DFT results

We ran PBEsol on a single Ag adatom on Cu(111) under 1.5% of biaxial tension (remark: not checked against measurements) and found that its hopping diffusion barrier E_hop along the lowest-barrier direction is 0.049 eV.